Formula, Space group, System, Functional, Average distance between Al and its 10 nearest neighbours [Å], Average distance between Ga and its 10 nearest neighbours [Å]
ordered ScVAl0.5Ga0.5As, P21, superlattice period 2 + 2, PBEsol, 2.717, 2.722